[r²SCAN+rVV10] orthorhombic RbCaInTe3 (Cmcm, #63): electric field gradient (EFG) Vzz at rubidium nuclei = 0.89 ×10²¹ V/m², ηQ(Rb) = 0.58, Rb quadrupolar coupling magnitude = 2.89 MHz, Rb NQR frequency ν_NQR (highest line) = 1.52 MHz, electric field gradient (EFG) Vzz at calcium nuclei = 1.55 ×10²¹ V/m², ηQ(Ca) = 0.13
[r²SCAN] tetragonal PtAuGa4 (P4/mmm, #123): electric field gradient (EFG) Vzz at gallium nuclei = -3.14 ×10²¹ V/m², ηQ(Ga) = 0.91, Ga quadrupolar coupling magnitude = 13.0 MHz, Ga NQR frequency ν_NQR (highest line) = 7.34 MHz
[r²SCAN+rVV10] monoclinic FrY5S8 (C2/m, #12): electric field gradient (EFG) Vzz at francium nuclei = -18.0 ×10²¹ V/m², ηQ(Fr) = 0.99
[r²SCAN] monoclinic Ti4W2Ge3C3 (C2/c, #15): electric field gradient (EFG) Vzz at tungsten nuclei = -2.50 ×10²¹ V/m², ηQ(W) = 0.91
[r²SCAN] Sr2YTaO6 (C2/m): electric field gradient (EFG) Vzz at tantalum nuclei = -3.69 ×10²¹ V/m², ηQ(Ta) = 0.66, Ta quadrupolar coupling magnitude = 283 MHz, Ta NQR frequency ν_NQR (highest line) = 57.9 MHz
[r²SCAN] pyrite-type CdS2 (Pa-3, #205): electric field gradient (EFG) Vzz at cadmium nuclei = 0.86 ×10²¹ V/m², ηQ(Cd) = 0.00, electric field gradient (EFG) Vzz at sulfur nuclei = 24.0 ×10²¹ V/m², ηQ(S) = 0.00, S quadrupolar coupling magnitude = 40.3 MHz, S NQR frequency ν_NQR (highest line) = 20.2 MHz
[r²SCAN+rVV10] monoclinic C8H8BrNO2 (P21, #4): electric field gradient (EFG) Vzz at nitrogen nuclei = -7.65 ×10²¹ V/m², ηQ(N) = 0.36, N quadrupolar coupling magnitude = 3.78 MHz, N NQR frequency ν_NQR (highest line) = 3.18 MHz, electric field gradient (EFG) Vzz at bromine nuclei = 74.2 ×10²¹ V/m², ηQ(Br) = 0.03
[r²SCAN] orthorhombic CeAsSe (Pnma, #62): electric field gradient (EFG) Vzz at arsenic nuclei = -29.9 ×10²¹ V/m², ηQ(As) = 0.32, As quadrupolar coupling magnitude = 225 MHz, As NQR frequency ν_NQR (highest line) = 114 MHz
[r²SCAN] tetragonal TiRhPtGa (I-4m2, #119): electric field gradient (EFG) Vzz at gallium nuclei = 1.35 ×10²¹ V/m², ηQ(Ga) = 0.00, Ga quadrupolar coupling magnitude = 5.59 MHz, Ga NQR frequency ν_NQR (highest line) = 2.79 MHz
[r²SCAN] orthorhombic Sr2ZnAl (Amm2, #38): electric field gradient (EFG) Vzz at zinc nuclei = -7.24 ×10²¹ V/m², ηQ(Zn) = 0.39, Zn quadrupolar coupling magnitude = 21.4 MHz, Zn NQR frequency ν_NQR (highest line) = 6.23 MHz, electric field gradient (EFG) Vzz at aluminum nuclei = 1.88 ×10²¹ V/m², ηQ(Al) = 0.78
[r²SCAN] orthorhombic Ce3Pb5Sn2 (Cmmm, #65): electric field gradient (EFG) Vzz at tin nuclei = -19.7 ×10²¹ V/m², ηQ(Sn) = 0.69
[r²SCAN] monoclinic Y6CSe3S2 (C2/m, #12): electric field gradient (EFG) Vzz at carbon nuclei = 0.08 ×10²¹ V/m², ηQ(C) = 0.43, electric field gradient (EFG) Vzz at sulfur nuclei = -0.76 ×10²¹ V/m², ηQ(S) = 0.06, S quadrupolar coupling magnitude = 1.28 MHz, S NQR frequency ν_NQR (highest line) = 0.640 MHz
[r²SCAN] monoclinic YAgAl (C2/m, #12): electric field gradient (EFG) Vzz at yttrium nuclei = 2.61 ×10²¹ V/m², ηQ(Y) = 0.83, electric field gradient (EFG) Vzz at silver nuclei = 5.82 ×10²¹ V/m², ηQ(Ag) = 0.15, electric field gradient (EFG) Vzz at aluminum nuclei = 1.86 ×10²¹ V/m², ηQ(Al) = 0.00
[r²SCAN+rVV10] monoclinic RbTl2PaCl8 (P2/m, #10): electric field gradient (EFG) Vzz at protactinium nuclei = 26.7 ×10²¹ V/m², ηQ(Pa) = 0.45
[r²SCAN+U] KMnPO3F3 (P21/c): electric field gradient (EFG) Vzz at potassium nuclei = 1.69 ×10²¹ V/m², ηQ(K) = 0.58, K quadrupolar coupling magnitude = 2.46 MHz, K NQR frequency ν_NQR (highest line) = 1.30 MHz, electric field gradient (EFG) Vzz at phosphorus nuclei = 7.33 ×10²¹ V/m², ηQ(P) = 0.23
[r²SCAN] tetragonal Y8Ge5Te (I-4, #82): electric field gradient (EFG) Vzz at tellurium nuclei = 8.40 ×10²¹ V/m², ηQ(Te) = 0.00
[r²SCAN] hexagonal CaYPd6 (P-6m2, #187): electric field gradient (EFG) Vzz at calcium nuclei = 0.14 ×10²¹ V/m², ηQ(Ca) = 0.00, Ca quadrupolar coupling magnitude = 0.134 MHz, Ca NQR frequency ν_NQR (highest line) = 0.029 MHz, electric field gradient (EFG) Vzz at yttrium nuclei = -0.29 ×10²¹ V/m², ηQ(Y) = 0.00
[r²SCAN] AgNbTeO6 (P-31c): electric field gradient (EFG) Vzz at tellurium nuclei = 1.01 ×10²¹ V/m², ηQ(Te) = 0.00, electric field gradient (EFG) Vzz at oxygen nuclei = 8.81 ×10²¹ V/m², ηQ(O) = 0.40, O quadrupolar coupling magnitude = 5.46 MHz, O NQR frequency ν_NQR (highest line) = 1.59 MHz
[r²SCAN] hexagonal ScFe3Ge2 (P6/mmm, #191): electric field gradient (EFG) Vzz at germanium nuclei = -12.5 ×10²¹ V/m², ηQ(Ge) = 0.00, Ge quadrupolar coupling magnitude = 59.4 MHz, Ge NQR frequency ν_NQR (highest line) = 9.89 MHz
[r²SCAN] rhombohedral Ti3IrS6 (R-3, #148): electric field gradient (EFG) Vzz at sulfur nuclei = 7.52 ×10²¹ V/m², ηQ(S) = 0.25, S quadrupolar coupling magnitude = 12.6 MHz, S NQR frequency ν_NQR (highest line) = 6.37 MHz
[r²SCAN+U] monoclinic BaCuAs2O7 (P21/c, #14): electric field gradient (EFG) Vzz at barium nuclei = -6.21 ×10²¹ V/m², ηQ(Ba) = 0.97, Ba quadrupolar coupling magnitude = 35.4 MHz, Ba NQR frequency ν_NQR (highest line) = 20.3 MHz, electric field gradient (EFG) Vzz at copper nuclei = -15.5 ×10²¹ V/m², ηQ(Cu) = 0.07
[r²SCAN+rVV10] monoclinic (C3H6O)(Br2) (C2/c, #15): electric field gradient (EFG) Vzz at oxygen nuclei = -13.6 ×10²¹ V/m², ηQ(O) = 0.14, O quadrupolar coupling magnitude = 8.42 MHz, O NQR frequency ν_NQR (highest line) = 2.52 MHz, electric field gradient (EFG) Vzz at bromine nuclei = 98.9 ×10²¹ V/m², ηQ(Br) = 0.02
[r²SCAN+U+rVV10] SrAgMnCl6 (P-31c): electric field gradient (EFG) Vzz at silver nuclei = -0.43 ×10²¹ V/m², ηQ(Ag) = 0.00, electric field gradient (EFG) Vzz at strontium nuclei = 3.36 ×10²¹ V/m², ηQ(Sr) = 0.00, Sr quadrupolar coupling magnitude = 24.8 MHz, Sr NQR frequency ν_NQR (highest line) = 4.13 MHz
[r²SCAN] Cr2RhC (R3m): electric field gradient (EFG) Vzz at rhodium nuclei = -1.06 ×10²¹ V/m², ηQ(Rh) = 0.12, electric field gradient (EFG) Vzz at carbon nuclei = 0.43 ×10²¹ V/m², ηQ(C) = 0.12